| crystal | system | theory | remark | result |
|---|---|---|---|---|
| the gas-phase reaction TaPhF4 → TaF4 + Ph | - | ωB97M(2)//PBE0-D3(BJ) | not checked against measurements | bond dissociation enthalpy at 298 K 345.2 kJ/mol |
| wurtzite GaN with Ca on 12.5% of the cation sites and Si on 12.5% of the cation sites | stress-free, one quasi-random Ga36Ca6Si6N48 cell | r2SCAN+rVV10 | - | mean Bader charge of Ga 1.65 e; mean Bader charge of Si 3.13 e; mean Bader charge of Ca 1.44 e; mean Bader charge of N -1.81 e |
| the reaction Mo(N(CH3)2)2* + O* → Mo(CH3NCH2)(N(CH3)2)* + OH* on Mo(110) | - | harmonic transition-state theory on rev-vdW-DF2 | this method missed its lab check on barriers | log10 of the forward rate constant in s⁻¹ (200 °C, per site at unit coverages) -2.2; log10 of the forward rate constant in s⁻¹ (300 °C, per site at unit coverages) 0.4; log10 of the forward rate constant in s⁻¹ (400 °C, per site at unit coverages) 2.2; log10 of the backward rate constant in s⁻¹ (300 °C, per site at unit coverages) 3.3 |
| gaseous COCl2 | name: carbonyl chloride | r2SCAN-D4//ωB97X-D3(BJ) | - | adiabatic ionization energy 11.11 eV |